First-principles data

Within PBEsol, ordered Zr₆Al₀.₅Ga₀.₅O (R3̄) is found to have a DOS near EF (about ±0.4 eV) of 0.921 states/eV per atom.
BiLu₄P₃ (Pm3̄m) was studied in LDA, where its V/N equals 21.7 Å3/atom.
ordered Sr₀.₅Ca₀.₅PtO₃ (C2/m) was studied in HSE06, where its calculated electronic band gap equals 2.91 eV.
Within PBEsol, ordered Nb₂WSi₁.₅Ge₀.₅ (Cm) is found to have a V/N of 15.3 Å3/atom.
LiPt₃Sb₄Sr₂ (P4̄m2) was studied in PET-OMat-S (machine-learned potential), where its bulk elastic modulus equals 71 GPa.
Within EAM (force field), Heusler TiCo2Al (Fm-3m) (+1% uniaxial strain along [001]) is found to have an E_strained − E_unstrained of -0.127 meV atom⁻¹ and a uniaxial stress (+ tensile, − compressive) of -0.255 GPa.
Al₂CLa₂Mn₂ (C2/m) was studied in BLYP (remark: doubtful: it includes the strain energy of another functional's geometry), where its formation energy from the elements equals -0.31 eV per atom.
Within SevenNet-l3i5 (machine-learned potential), ordered GaP₀.₅As₀.₂₅Sb₀.₂₅ (P3m1) is found to have a formation energy from the elements of -0.28 eV per atom.